Calculated properties

HfO4Zr (Pc), complex of the O vacancy and Hf-site La (V(O)–La(Hf)), polar orthorhombic phase, Hf and Zr in alternate (001) planes, charge +2, spin 1/2, on the O site with 2 Hf and 1 Zr at a mean 2.11 Å, about C1 symmetry, nucleus: Zr with 7 O at 2.05 to 2.23 Å, 3.16 Å from the atom with the most spin; PBEsol on HSE06 geometries (remark: the defect's images may have set the spin's place); quadrupole coupling eQVzz/h of ⁹¹Zr 16.1 MHz; net spin on the atom (in its Voronoi cell) -0.005 electrons
monoclinic O2Zr (P21/c), complex of a native O interstitial and Zr-site Hf (O(i)–Hf(Zr)), charge +1, spin 1/2, about C1 symmetry, nucleus: Zr with 8 O at 2.10 to 2.30 Å, 2.19 Å from the atom with the most spin; DFT-HSE06 (remark: this charge is never the stable one; the sign means little, as η is near 1); quadrupole coupling eQVzz/h of ⁹¹Zr 33.5 MHz; field-gradient asymmetry η 0.92